Calculated properties

Formula; Symmetry; Functional; Result
triclinic Ag₂InAsS₄; P1, #1; r²SCAN; "principal component of the electric field gradient at the indium site -11.4 ×10²¹ V/m²; ηQ(In) 0.83; abs(CQ) for In 213 MHz; highest zero-field quadrupole resonance frequency of the In nuclei 33.5 MHz; principal component of the electric field gradient at the arsenic site -15.0 ×10²¹ V/m²; ηQ(As) 0.09"
Pb2MgUO6; P21/c; r²SCAN; "principal component of the electric field gradient at the lead site -11.5 ×10²¹ V/m²; ηQ(Pb) 0.05; principal component of the electric field gradient at the magnesium site 0.44 ×10²¹ V/m²; ηQ(Mg) 0.97; abs(CQ) for Mg 2.14 MHz; highest zero-field quadrupole resonance frequency of the Mg nuclei 0.567 MHz"
RaGdCuO2(BO3); P4bm; r²SCAN+U; "principal component of the electric field gradient at the radium site 18.0 ×10²¹ V/m²; ηQ(Ra) 0.00; principal component of the electric field gradient at the gadolinium site 5.50 ×10²¹ V/m²; ηQ(Gd) 0.01; abs(CQ) for Gd 169 MHz; highest zero-field quadrupole resonance frequency of the Gd nuclei 84.5 MHz"
orthorhombic Sr₆Au₂Ga; Fmmm, #69; r²SCAN+rVV10; "principal component of the electric field gradient at the gallium site 1.10 ×10²¹ V/m²; ηQ(Ga) 0.40; abs(CQ) for Ga 4.55 MHz; highest zero-field quadrupole resonance frequency of the Ga nuclei 2.34 MHz"
monoclinic Au₆ZnGa₂; C2/m, #12; r²SCAN; "principal component of the electric field gradient at the zinc site 8.21 ×10²¹ V/m²; ηQ(Zn) 0.61; abs(CQ) for Zn 24.2 MHz; highest zero-field quadrupole resonance frequency of the Zn nuclei 6.84 MHz; principal component of the electric field gradient at the gallium site 5.20 ×10²¹ V/m²; ηQ(Ga) 0.21"
orthorhombic Ti₂Co₂In; Cmmm, #65; r²SCAN; "principal component of the electric field gradient at the titanium site 3.55 ×10²¹ V/m²; ηQ(Ti) 0.70; abs(CQ) for Ti 21.2 MHz; highest zero-field quadrupole resonance frequency of the Ti nuclei 4.31 MHz; principal component of the electric field gradient at the cobalt site 6.34 ×10²¹ V/m²; ηQ(Co) 0.22"
orthorhombic CsYMgS₃; Cmcm, #63; r²SCAN+rVV10; "principal component of the electric field gradient at the cesium site 6.72 ×10²¹ V/m²; ηQ(Cs) 0.07; abs(CQ) for Cs 0.558 MHz; highest zero-field quadrupole resonance frequency of the Cs nuclei 0.119 MHz; principal component of the electric field gradient at the yttrium site 4.73 ×10²¹ V/m²; ηQ(Y) 0.57"
hexagonal Y₂VRu₃; P6₃/mmc, #194; r²SCAN; "principal component of the electric field gradient at the yttrium site 8.68 ×10²¹ V/m²; ηQ(Y) 0.00; principal component of the electric field gradient at the vanadium site -4.10 ×10²¹ V/m²; ηQ(V) 0.00; abs(CQ) for V 5.15 MHz; highest zero-field quadrupole resonance frequency of the V nuclei 1.10 MHz"
tetragonal BaMg₄Pd₂; P4₂/mnm, #136; r²SCAN; "principal component of the electric field gradient at the barium site -4.99 ×10²¹ V/m²; ηQ(Ba) 0.87; abs(CQ) for Ba 28.5 MHz; highest zero-field quadrupole resonance frequency of the Ba nuclei 15.9 MHz; principal component of the electric field gradient at the magnesium site 1.50 ×10²¹ V/m²; ηQ(Mg) 0.43"
Li14Mn2Se9; P-3; r²SCAN; "principal component of the electric field gradient at the manganese site -0.55 ×10²¹ V/m²; ηQ(Mn) 0.01; abs(CQ) for Mn 4.41 MHz; highest zero-field quadrupole resonance frequency of the Mn nuclei 1.32 MHz"
tetragonal ScMg₄In₅; P4/mmm, #123; r²SCAN; "principal component of the electric field gradient at the scandium site 1.90 ×10²¹ V/m²; ηQ(Sc) 0.00; abs(CQ) for Sc 10.1 MHz; highest zero-field quadrupole resonance frequency of the Sc nuclei 2.17 MHz"
monoclinic NaAgHfTe₃; P2₁/m, #11; r²SCAN+rVV10; "principal component of the electric field gradient at the hafnium site -8.79 ×10²¹ V/m²; ηQ(Hf) 0.36; abs(CQ) for Hf 716 MHz; highest zero-field quadrupole resonance frequency of the Hf nuclei 151 MHz"
trigonal InAlRuO₆; P3̄1c, #163; r²SCAN; "principal component of the electric field gradient at the indium site -1.15 ×10²¹ V/m²; ηQ(In) 0.00; abs(CQ) for In 21.4 MHz; highest zero-field quadrupole resonance frequency of the In nuclei 3.56 MHz; principal component of the electric field gradient at the aluminum site 0.18 ×10²¹ V/m²; ηQ(Al) 0.00"
monoclinic Rb₂MgThTe₄; P2/m, #10; r²SCAN+rVV10; "principal component of the electric field gradient at the magnesium site 0.59 ×10²¹ V/m²; ηQ(Mg) 0.43; abs(CQ) for Mg 2.85 MHz; highest zero-field quadrupole resonance frequency of the Mg nuclei 0.828 MHz; principal component of the electric field gradient at the thorium site -10.0 ×10²¹ V/m²; ηQ(Th) 0.44"
tetragonal VCoAl₂; P4/mmm, #123; r²SCAN; "principal component of the electric field gradient at the vanadium site 3.72 ×10²¹ V/m²; ηQ(V) 0.02; abs(CQ) for V 4.67 MHz; highest zero-field quadrupole resonance frequency of the V nuclei 1.00 MHz; principal component of the electric field gradient at the cobalt site 3.85 ×10²¹ V/m²; ηQ(Co) 0.10"
Ba4BiO6; R-3c; r²SCAN; "principal component of the electric field gradient at the bismuth site -4.32 ×10²¹ V/m²; ηQ(Bi) 0.00; abs(CQ) for Bi 44.1 MHz; highest zero-field quadrupole resonance frequency of the Bi nuclei 7.34 MHz; principal component of the electric field gradient at the oxygen site 6.64 ×10²¹ V/m²; ηQ(O) 0.28"